At the HSE06 level, the (001) surface of Ru2Ge3 in P-4c2 (ending in half a plane of RuGe2 over Ru, from the bulk band edges) shows an electron affinity χ of 3.66 eV.
According to r²SCAN, the (0001) CrNb<sub>3</sub>S<sub>6</sub> surface in P6<sub>3</sub>22 (3 S termination above 3 Nb) has a work function Φ of 6.14 eV.
According to r²SCAN, a Ta-for-Hf substitution in monoclinic HfO<sub>2</sub> in P2<sub>1</sub>/c has a (0/+1) CTL above the VBM of 3.86 eV and a (-1/0) CTL above the VBM of 4.34 eV.
According to r²SCAN with HSE06 band edges, a N-for-O substitution in BaO<sub>11</sub>Ti<sub>5</sub> in P2<sub>1</sub>/c (site 4e at 0.48 0.24 0.24, in the growth that favours it most) (remark: further charges may be stable) has a defect formation energy at the valence band maximum (q = +3) of -3.62 eV, a defect formation energy at the valence band maximum (q = +2) of -1.74 eV, a defect formation energy at the valence band maximum (q = +1) of 0.21 eV, a defect formation energy at the valence band maximum (q = 0) of 2.41 eV and a defect formation energy at the valence band maximum (q = -1) of 4.34 eV.
At the r²SCAN+rVV10 with HSE06 band edges level, interstitial Sr in rock-salt SrSe in Fm-3m (in the growth that favours it most) (remark: further charges may be stable) shows a defect formation energy at the valence band maximum (q = +2) of -0.99 eV and a defect formation energy at the valence band maximum (q = +1) of 1.83 eV.
According to r²SCAN+rVV10, the (11-20) surface of CdZnSe2 in P3m1 (ending in CdZnSe2 over CdZnSe2) has a perpendicular relaxation of the outermost cadmium atoms away from the slab's central plane of -0.37 Å and a perpendicular relaxation of the outermost zinc atoms away from the slab's central plane of -0.60 Å.
At the r²SCAN level, the (10-11) C<sub>3</sub>GeTi<sub>4</sub> surface in P6<sub>3</sub>/mmc (Ge termination above Ti, Ti, C, TiC, Ge, C, Ti, Ti, Ti (out of TiC), Ti, C, C, C and TiC) shows a work function Φ of 4.01 eV.
At the r²SCAN level, the (1 0 1) PtSrZn surface in Pnma (Sr termination above SrPt) shows a work function Φ of 2.39 eV.
At the r²SCAN level, the (10-10) C14 Laves phase MgZn<sub>2</sub> surface (half a plane of Zn termination above 2 Zn and Mg<sub>2</sub>Zn) shows a perpendicular relaxation of the outermost zinc atoms away from the slab's central plane of -0.23 Å.
At the r²SCAN with HSE06 band edges level, a La-for-Sr substitution in CuFSeSr in P4/nmm (in the growth that favours it most) (remark: further charges may be stable) shows a formation energy with the Fermi level at midgap of 0.94 eV.
According to r²SCAN with HSE06 band edges, Li on Mg's site in BaAg2MgV2O8 in P-3 (in equilibrium with the phases into which the crystal would decompose) (remark: further charges may be stable) has a defect formation energy at the valence band maximum (q = 0) of 1.45 eV and a defect formation energy at the valence band maximum (q = -1) of 2.39 eV.
According to r²SCAN, a random alloy of Co0.25Zn0.75Pt in P4/mmm has a ΔE<sub>f</sub> of -0.49 eV per atom.
At the r²SCAN+rVV10 level, the (0 0 1) Se<sub>5</sub>V surface in Cmcm (Se termination above Se and, on the other side, Se termination above VSe) shows a surface energy γ̄ (mean of top and bottom surfaces) of 0.42 J m⁻² and a directionally averaged mean tensile surface stress f of 0.9 N/m.
According to r²SCAN, Co<sub>12</sub>P<sub>7</sub>Y<sub>2</sub> in P-6 has a ΔE<sub>f</sub> of -0.73 eV per atom.
According to r²SCAN+rVV10 with HSE06 band edges, a Mo-for-Nb substitution in Au<sub>3</sub>NbTe<sub>4</sub> in P-43m has a ZPL energy for electron capture by the +1 charge state of 0.85 eV, an E<sub>rel</sub> (e⁻ capture at q = +1) of 0.05 eV, a peak photon energy emitted if electron capture by the +1 charge state is radiative of 0.79 eV and a photoluminescence linewidth at 300 K for recombination of a conduction-band electron with the defect in charge state +1 of 0.12 eV.
At the HSE06 level, F on O's site next to Zn on Sn's site in rutile SnO2 in P42/mnm shows a (0/+1) CTL above the VBM of 0.50 eV, a (0/+1) CTL below the CBM of 2.34 eV, a (-1/0) CTL above the VBM of 0.97 eV and a (-1/0) CTL below the CBM of 1.87 eV.
According to r²SCAN with HSE06 band edges, a vanadium-for-Si substitution in 10H-CSi in P3m1 (site 1c at 2/3 1/3 0.7) has a (0/+1) CTL above the VBM of 1.50 eV, a (0/+1) CTL below the CBM of 1.40 eV, a (-1/0) CTL above the VBM of 2.40 eV and a (-1/0) CTL below the CBM of 0.50 eV. When CSi (4H, P63mc) is measured, the defect level below the conduction band is 1.6 eV (for V, deep donor, substitutional) and the defect level below the conduction band is 0.8 eV (single crystal, for V, acceptor, substitutional on Si site, temperature-dependent resistivity). When CSi (6H, P63mc) is measured, the defect level above the valence band is 1.31 eV (for V, donor) and the defect level above the valence band is 2.4 eV (for V, acceptor).
According to r²SCAN with HSE06 band edges, the Ge vacancy in Ca<sub>2</sub>GeN<sub>4</sub>Si in I-4 (remark: further charges may be stable) has a number of unpaired electrons in the +4 charge state of 0.00, a number of unpaired electrons in the +2 charge state of 0.00, a number of unpaired electrons in the -3 charge state of 1 and a number of unpaired electrons in the -4 charge state of 0.00.
At the r²SCAN with HSE06 band edges level, calcium titanate-type Al<sub>2</sub>MgO<sub>4</sub> shows a p-type pinning energy E<sub>pin</sub>(p) − E<sub>VBM</sub> of 0.98 eV and an n-type doping limit (E<sub>CBM</sub> − E<sub>F</sub>) of 2.22 eV.
At the r²SCAN level, an O interstitial neighboring a Ge-for-Ga substitution in monoclinic Ga<sub>2</sub>O<sub>3</sub> shows a complex binding energy ((Ge<sub>Ga</sub>–O<sub>i</sub>)<sup>+2</sup> from Ge<sub>Ga</sub><sup>+1</sup> + O<sub>i</sub><sup>+1</sup>, isolated defects minus complex) of -0.56 eV, a complex binding energy ((Ge<sub>Ga</sub>–O<sub>i</sub>)<sup>+1</sup> from Ge<sub>Ga</sub><sup>+1</sup> + O<sub>i</sub><sup>0</sup>, isolated defects minus complex) of -0.04 eV and a complex binding energy ((Ge<sub>Ga</sub>–O<sub>i</sub>)<sup>-1</sup> from Ge<sub>Ga</sub><sup>+1</sup> + O<sub>i</sub><sup>-2</sup>, isolated defects minus complex) of 1.16 eV.
According to r²SCAN with HSE06 band edges, O vacancy in Pb4O(BO3)(PO4) in P21/c (site 4e at 0.21 0.72 0.16, in the growth that favours it most) (remark: further charges may be stable) has a defect formation energy at the valence band maximum (q = +2) of -3.27 eV, a defect formation energy at the valence band maximum (q = +1) of -0.97 eV and a defect formation energy at the valence band maximum (q = 0) of 1.18 eV.
According to r²SCAN, the (1 1 0) HfN<sub>4</sub>Ti<sub>3</sub> surface in Cmmm (half a plane of HfTi termination above 2 N) has a work function Φ of 4.01 eV.
At the r²SCAN with HSE06 band edges level, the N vacancy in sodalite-type Mg<sub>4</sub>N<sub>12</sub>P<sub>6</sub>S shows a (-2/-1) CTL above the VBM of 6.24 eV and a (-2/-1) CTL below the CBM of 0.11 eV.
According to r²SCAN, interstitial H neighboring a W-for-In substitution in GaInO<sub>4</sub>Zn in P2/m (an ordered alloy) (remark: at or just beyond a band edge in HSE06) has a (+1/+2) CTL above the VBM of 2.02 eV.